DFT (PBEsol) gives AgCo3 (100) (space group Pmmn) (6.2 Å thick film) an E_surf of 1.89 J m-2.
DFT (PBE) gives the (001) surface of Ag2CO3 (space group P21/m) (14.8 Å film) (remark: doubtful: it includes the strain energy of another functional's geometry) an E_surf of 0.34 J m-2.
DFT-LDA predicts that Ni2PtFe3 (100) (space group Cmmm) (3.7 Å thick film) (remark: doubtful: it includes the strain energy of another functional's geometry) has an E_surf of 3.10 J m-2.
EAM (force field) gives Au2Cu (001) (space group C2/c) (6.8 Å thick film) an E_surf of 1.28 J m-2.
optB88-vdW gives VInC2 (10-10) (space group P6_3mc) (8.9 Å thick film) (remark: doubtful: it includes the strain energy of another functional's geometry) an E_surf of 1.70 J m-2.
DFT (PBE) gives Sc2S2Se (100) (space group I-4m2) (5.7 Å thick film) (remark: doubtful: it includes the strain energy of another functional's geometry) an E_surf of 0.49 J m-2.
DFT (PBE) predicts that ordered Hf0.5Ti0.5O2 (100) (space group Pmn2_1) (3.9 Å thick film) has an E_surf of 0.45 J m-2.
DFT (PBE) predicts that GaAl5As6 (10-10) (space group P31m) (18.2 Å thick film) has an E_surf of 0.65 J m-2.